Formula  Symmetry  Method  a [angstrom]  Cell length b [angstrom]  Lattice parameter c [angstrom]  Theoretical density [g/cm³]  Average nearest-neighbor distance ⟨d_NN⟩ [angstrom]  Lattice parameter β (conventional cell) [deg]  experiment
InP3O9  Cc, monoclinic  PBE  13.81  6.693  9.849  3.228  1.572  127.4  density 3.41 g/cm³ (monoclinic, experimental density)